compound; space group; method; calculated minimum direct energy gap [eV]
KBiIn2I5Cl; P1; r2SCAN+SOC; 1.575